Cs6OTe (R-3m) | r²SCAN+rVV10 | exfoliation energy E_exf (dispersion term omitted) 10.9 meV Å⁻²